DFT results

## O8 Sc1 Ta2 Y1 (space group No. 3), neutral O vacancy (VO) (next to 2 Ta and 1 Y), 24-atom cell, chemical potentials of the pure elements
DFT (PBEsol) results
formation energy: 6.0 eV

## cubic CdF₂ (110), 5.6 Å slab
DFT (PBE) results
electron affinity: 4.2 eV
experiment: CdF2 (fluorite, Fm-3m): electron affinity = 4 eV (single crystal, photoemission yield)